First-principles data

| Crystal | Symmetry | System | Method | Remark | Specific surface energy [J/m^2] |
|---|---|---|---|---|---|
| HfSnO3 | R3m | (10-11) surface | r²SCAN | may be polar | 0.98 |